formula & space group & theory & imaginary part of the dielectric constant due to interband transitions at 3 eV & imaginary part of the dielectric constant due to interband transitions at 5 eV \\
\hline
In1 Sb5 V3 & P6/mmm & r2SCAN+rVV10 & 18 & 8.6 \\